[r2SCAN+rVV10] GeO2Sn [P4/nmm, tetragonal], neutral interstitial H atom, calculated in a cell of 32 atoms: largest shift of a host atom = 0.430 Å
[DFT-PBEsol] F6Fr2KRu [Fm-3m, cubic], neutral Ru self-interstitial, calculated in a cell of 30 atoms: largest shift of a host atom = 0.520 Å